First-principles data

Hf(NMe2)4/IrO<sub>2</sub>(110), bare surface, coverage 0.83 per nm², reacted: split into HfC8H23N4 (on Ir and O) and H (on Ir), 1 C-H bond opened by rev-vdW-DF2 (remark: the thin slab distorts) => length of the shortest adsorbate-to-surface Hf-Ir bond 2.73 Å